gas-phase reaction Cu(hfac)(SMe2) → Cu(hfac) + Me2S, hfac: hexafluoroacetylacetonato by r²SCAN-D4//PBE0-D3(BJ) (remark: this method missed its lab check) → enthalpy of bond dissociation at 298 K 168.8 kJ mol⁻¹
LaF₃(0001) facet, reaction La(CO)2* + 3 F* → La vacancy + LaF3(CO)2(g) at a top La atom (originally bonded to 9 F), A = 1.33 nm² per surface cell by ωB97M-V//r²SCAN+rVV10 (remark: not checked against measurements; a state may be metastable) → desorption energy (E_des) of the etch product 3.66 eV
a-InGaZnO (In:Ga:Zn = 1:4:1), In atom (bonded to 5 O; 3.87 Å from the defect) at an O vacancy holding two H (charge +2; as one H on metal and a hydroxyl; the missing O was bonded to 3 Ga; nearest metals Ga at 1.8 Å, Ga at 2.4 Å, Ga at 2.8 Å, Ga at 2.9 Å and Ga at 3.1 Å) by DFT-r2SCAN (remark: not checked against measurements; a learned potential made the glass; without the cell's charged background, about 0.2 eV higher per unit of positive charge; with the core hole its sign may differ) → initial-state ΔBE(In 1s) vs. the In mean in the defect-free film 0.25 eV, In 1s BE shift (initial state only, same atom, defective minus pristine) -0.07 eV
two-atom system of uncharged Ti and Ba in free space, lowest state found, impact parameter b = 0, vs. Ecm by scalar-relativistic r²SCAN (remark: not checked against measurements) → r_min at 300 eV 0.869 Å, r_min at 1000 eV 0.613 Å, r_min at 3000 eV 0.4332 Å
InGaZnO₄ (R3m) with [Zr_In] = 7.7×10²⁰ cm⁻³ (6.25% of all In sites), crystalline, separate Ga and Zn layers, periodic dopants (q = 0), undoped r2SCAN cell, w/o SOC by TASK on r²SCAN geometries (remark: not checked against measurements) → mean energy of the second-lowest Zr d level in the conduction band (above the valence band edge) 5.54 eV, bottom of the second-lowest Zr d level in the conduction band (above the valence band edge) 5.37 eV, top of the second-lowest Zr d level in the conduction band (above the valence band edge) 5.63 eV, filling of the second-lowest Zr d level in the conduction band 0.0 %, share on Zr of the second-lowest Zr d level in the conduction band 65 %
tetragonal P42/nmc ZrO₂ with Si substituting 6.25% of the cations, Zr₃₀Si₂O₆₄ SQS supercell, one configuration, matched to the polar phase's (111) plane at -3% biaxial strain, own lowest-energy orientation by r²SCAN+rVV10 (remark: this method missed its lab check; the tetragonal cell is distorted, and is tetragonal only on average) → mean static relative permittivity at constant strain 31.4, clamped out-of-plane static dielectric constant, with the fourfold axis tilted about 55° from the normal 34.3, smallest eigenvalue of the static εr tensor at zero strain change 19.2, median principal value of the static relative permittivity tensor, constant strain 32.1, largest principal low-frequency dielectric constant, clamped (fixed strain) 42.8
surface reaction hfac(ads) → CF₃C(O)CC(CF₃)O(ads) + H(ads) on Rh(211), hfac: hexafluoroacetylacetonate by harmonic transition-state theory on r²SCAN+rVV10//rev-vdW-DF2 (remark: the same calculation in rev-vdW-DF2 missed its lab check on barriers; the slab's lower magnetic state isn't used) → log10(kf/s⁻¹) at 200 °C 2.7, log10(kf/s⁻¹) at 300 °C 4.6, log10(kf/s⁻¹) at 400 °C 6.0, log10 of the site-normalized backward rate constant in s⁻¹ at unit coverages, 300 °C 5.3
Ca-doped tetragonal (P42/nmc) Hf₀.₅Zr₀.₅O₂ with Ca on 3.12% of cation sites and compensating vacancies on 1.56% of O sites, Zr₁₆Hf₁₅CaO₆₃ SQS supercell, one configuration, matched to the polar phase's (111) plane at -3% biaxial strain, own lowest-energy orientation by DFT (LDA) (remark: the same calculation in r2SCAN+rVV10 missed its lab check; the tetragonal cell is distorted, and is tetragonal only on average) → total energy relative to the ferroelectric orthorhombic (Pca2_1) film -26.7 meV per formula unit
F atom transfer from adsorbed SiFN(CH₃)₂ to the Si-terminated Mo₃Si(110) surface, leaving SiN(CH₃)₂* by harmonic transition-state theory on optB88-vdW//rev-vdW-DF2 (remark: the same calculation in rev-vdW-DF2 missed its lab check on barriers) → log10(kf/s⁻¹) at 200 °C 3.7, log10(kf/s⁻¹) at 300 °C 5.3, log10(kf/s⁻¹) at 400 °C 6.5, log10 of the site-normalized backward rate constant in s⁻¹ at unit coverages, 300 °C 8.7
H-covered 4H-SiC(000-1), neutral Ge atom on Si's site, 0.98 nm² cell by rev-vdW-DF2//r²SCAN+rVV10 (remark: r2SCAN+rVV10 missed its lab check) → segregation energy from the sixth atomic layer to the second atomic layer (negative if favourable) -0.04 eV, segregation energy from the sixth atomic layer to the fourth atomic layer (negative if favourable) 0.03 eV
clean C54-TiSi₂(001) relative to a-SiO₂ with a surface coverage of 4.1 OH nm⁻², initial uptake of MoCl5 after the inhibitor pyridine (100 Pa; a full layer wherever it stays), P_prec = 10 Pa by transition-state theory on optB88-vdW//r²SCAN+rVV10 (no better than guessing on published processes) (remark: r2SCAN+rVV10 missed its lab check on sticking probabilities; first steps on ideal surfaces, not a film's selectivity; one patch of a glass that a learned potential made; the slab has a lower form; this approach missed its lab check on selectivity; uptake on SiO2 may be too low; uptake on TiSi2(001) is rough) → log10 of the uptake rate ratio, TiSi₂(001) versus SiO₂, 250 °C 0.0
B substituting for Si at the coincidence interface of C54 TiSi2(001) with Ta-terminated WC-type TaN(0001), 1 solute atom/1.38 nm², supercell matching 7:19 surface cells, rotation θ = 4.2°, ε(TaN) = -1.2%, -1.8%, with a < b < c by DFT-r2SCAN (remark: this method missed its lab check; an idealized interface, with no sites tried inside the TaN; the host has moments that may be an artifact; the conductor would break within itself first) → ΔW_sep per solute atom (Rice-Wang), solute on the TaN fracture surface, negative for embrittlement 0.33 eV, shift in the work of separation per unit interface area due to segregation, for cleavage leaving the solute on TaN 0.04 J/m²
clean (001) surface of C54-type TiSi₂, reaction HfCp(NMe2)3 → Hf(NMe2)3* + C5H5* (HfCp(NMe2)3 = (cyclopentadienyl)tris(dimethylamido)hafnium), slab cell with a surface area of 1.57 nm² by optB88-vdW//r²SCAN+rVV10 (remark: r2SCAN+rVV10 missed its lab check on barriers; a higher saddle may lie on the way; the adsorbed molecule has a nearly broken bond; the slab has a lower form) → activation barrier from the adsorbed state 0.50 eV
a Si dangling bond (backed by two Si and one O) near the interface of HfO2/nitrided SiO2 on Si(001), 0.4 Å into the Si from interface 4, the lower (001) face of Si against SiO2, total charge 0, reaction: Si• + H2 → Si-H + H by DFT-r2SCAN (remark: one path at one site in one model; the released atom ends up bonded, not free; the same calculation in HSE06 missed its lab check) → ΔEIS vs. DB⁰ + H₂(g) -0.03 eV, reaction energy referenced to isolated reactants, with the products fully separated 1.01 eV
cubic ruthenium aluminide [Pm3̄m], freestanding 0.78 nm thick membrane with (111) surface orientation, made, conduction along [101̄] at 300 K, ordered array of 6.5 hydrogen adatoms per nm² on the upper face of 9 atomic layers ending in aluminum on both sides by PBEsol on rescaled r²SCAN geometries (remark: not checked against measurements) → ballistic conductance per width G/W at -0.2 eV relative to the Fermi level 7.26 G₀/nm, ballistic conductance per width G/W at -0.1 eV relative to the Fermi level 7.30 G₀/nm, ballistic conductance per width G/W at +0.1 eV relative to the Fermi level 6.16 G₀/nm, ballistic conductance per width G/W at +0.2 eV relative to the Fermi level 6.38 G₀/nm
aqueous CH3N5, singlet, protonated at ring N; ligand, in any protonation state: 5-aminotetrazolate by B3LYP-D4/C-PCM with 12 explicit outer waters → average number of H-bonds donated to outer-shell waters 2.3, average number of HBs accepted from the outer solvating waters 3.3
NH₂ adsorbed on hydroxylated β-Ga₂O₃(010) with 5.8 terminal OH and 5.8 bridging OH per nm², non-dissociative adsorption, θ = 0.73 nm⁻² by RPBE-D3//r²SCAN+rVV10 (remark: not checked against measurements) → binding energy to the surface (negative if bound) -0.70 eV
a-SiO₂ surface at a coverage of 4.1 OH/nm², band of the O-H stretch of OH bonded to Si (one mode per cell) at the reacting site before the step O-H* + SiMe3(OEt) → O-SiMe3* + EtOH, A_cell = 1.5 nm² by r²SCAN+rVV10 (remark: such values missed their lab check in r2SCAN+rVV10; one small patch, and a learned potential made the glass) → harmonic frequency ω 3831 cm⁻¹, Morse-corrected vibrational frequency 3645 cm⁻¹, ν̃_harm with H replaced by ²H 2791 cm⁻¹
acetic acid adsorbed on bare anatase TiO2(101), non-dissociative adsorption, θ = 0.86 nm⁻² by RPBE-D3//r²SCAN+rVV10 → binding energy to the surface (negative if bound) -0.98 eV
bare Cu(111), reaction Hhfac → hfac* + H* (by O-H scission; Hhfac = hexafluoroacetylacetone (enol)), 0.88 nm² cell, gas at 10 Pa by transition-state theory on rev-vdW-DF2//r²SCAN+rVV10 (remark: this method missed its lab check on sticking probabilities; assumes that the H is carried off) → log10 of the net turnover frequency in s⁻¹ at 150 °C, neglecting competing reactions -3.6, log10 of the net turnover frequency in s⁻¹ at 250 °C, neglecting competing reactions -2.9, log10 of the net turnover frequency in s⁻¹ at 350 °C, neglecting competing reactions -2.4, log10 of the net turnover frequency in s⁻¹ at 450 °C, neglecting competing reactions -2.1
one yttrium atom on free-standing graphene with a six-atom hole (one ring) whose 6 rim atoms are replaced by nitrogen, where the adatom comes to rest by r²SCAN+rVV10 (remark: the spin state depends on the k-mesh) → Hirshfeld magnetic moment of Y 0.05 μB, net magnetic moment (spin) 0.46 μB
Gd,F-codoped polar orthorhombic ZrO₂ (Pca2₁) with Gd on 6.25% of cation sites and F on 3.12% of anion sites, zero stress, one Zr₃₀Gd₂O₆₂F₂ SQS supercell, coherent switching path through the t-phase by r²SCAN+rVV10 (remark: this method missed its lab check; real films switch at far lower fields) → intrinsic coercive field for forward switching, from the steepest slope of the energy path 9.0 MV/cm, backward-switching intrinsic Ec, from the steepest gradient of the energy–polarization path 8.8 MV/cm
amorphous In-Ga mixed oxide with a molar In-to-Ga ratio of 1:1, In atom (neighbours O at 2.06, 2.11, 2.14, 2.23, 2.29 and 2.40 Å; nearest metal Ga at 2.99 Å; 5.51 Å from the defect) at an O vacancy (charge +1; the missing O was bonded to 2 In and 1 Ga; nearest metals In at 2.0 Å, Ga at 3.1 Å, In at 3.1 Å, Ga at 3.2 Å and Ga at 3.2 Å) by HSE06 on r²SCAN geometries (remark: a learned potential made the glass; this form is never the stable one in HSE06) → site-projected s spin magnetisation (PAW sphere) 0.002 electrons, atomic p spin population (PAW sphere) 0.001 electrons, d spin density integrated over the atom's PAW sphere 0.001 electrons
aqueous-phase [Pb(C₂H₂N₃)(H₂O)₃]+, distorted seesaw, singlet, ligand bound by 1 ring N; ligand, in any protonation state: 1,2,4-triazole by ωB97M-V/SMD//B3LYP-D4 with no outer waters → IAO charge on Pb 1.33 e, intrinsic atomic orbital charge on the 1,2,4-triazole ligand -0.61 e, mean q_IAO per H₂O ligand 0.09 e, IAO charge on the most positive H 0.426 e
vapor-phase ligand metathesis of SiH₂I₂ with Al(C₂H₅)₃ giving SiHI₂CH₂CH₃ and AlH(C₂H₅)₂ by r²SCAN-D4//ωB97X-D3(BJ) (remark: not checked against measurements) → ΔHr(T = 298 K) -21.5 kJ mol⁻¹
NiCl–NiSi(010) adsorption system (nickel/silicon surface termination, Miller indices in the b < a < c setting) by optB88-vdW//rev-vdW-DF2 (remark: the same calculation in rev-vdW-DF2 missed its lab check) → energy of formation from Ni(s), HCl(g) and H₂(g) -1.61 eV
gas-phase ion-pair formation e⁻ + CuCl(py) → CuCl⁻ + pyridine⁺ + e⁻, py: pyridine by ωB97M-V//ωB97X-D3(BJ) (remark: not checked against measurements) → Eth (thermochemical, 0 K) 9.69 eV
third transition state in the aqueous cleavage of the Si-N bond of Si(NH2)2-NH in the ring Si(NH2)2NH(SiH2NH) (a cluster model of silicon nitride) by HF with H3O⁺, 3 further explicit waters, etchant at 1 mol/L, its parts already together, associative path; at this point: Si-N breaks by B3LYP-D4/C-PCM → Si–N distance to the leaving group 2.572 Å, magnitude of the imaginary frequency ν‡ 114 cm⁻¹
a free-standing (111) film of 4 cation layers cut from non-polar orthorhombic (Pbcn) HfO2, indexed on a 4.9 × 5.7 × 5.2 Å cell, bare by LDA on r²SCAN+rVV10 geometries (remark: not checked against measurements) → ΔE_bulk of the parent phase relative to the m-phase (P21/c) 184.9 meV per cation
melt-quenched amorphous InGaZnO₄ (quench rate 3 K/ps), O atom (bonded to 2 In and 1 Ga; 3.33 Å from the defect) at interstitial H (charge +1; as a hydroxyl; nearest metals Zn at 2.4 Å, Zn at 2.5 Å, In at 2.6 Å, In at 2.8 Å and Ga at 3.3 Å) by HSE06 on r²SCAN geometries (remark: such values missed their lab check; a learned potential made the glass) → nuclear quadrupole coupling constant C_Q of ¹⁷O 5.78 MHz
Ge(100)-p(2×2) (clean, buckled dimers), Si atom (in H8NSi3; bonded to 3 H and N; Si-N 1.72 Å) of reacted trisilylamine (split into H8NSi3 (on Ge) and H (on Ge)), adsorbed at a surface density of 0.78 × 10¹⁴ per cm² by HSE06 ΔSCF on r²SCAN+rVV10 geometries (remark: its lab check passed, but had no case like this; other products may be lower) → EB(Si 2p3/2) (adsorbate-free surface E_vac = 0, calibrated to one experimental line) 106.23 eV
a shorted capacitor of polar (Pca21) Hf0.5Zr0.5O2 (001) between RuAl(110) electrodes, 8 cation planes thick, ordered alloy, CsCl-type RuAl strained to fit the film, abrupt single-domain model, polarization counted from cubic fluorite by RPBE on r²SCAN+rVV10 geometries (remark: the same calculation in HSE06 missed its lab check) → electron barrier height for polarization directed away from the interface 1.51 eV, electron Schottky barrier height with polarization pointing toward the interface 1.40 eV, φBp at the interface where P points from the electrode into the film 2.65 eV, depth of the valence-band maximum below the electrode Fermi level (P toward the interface) 2.76 eV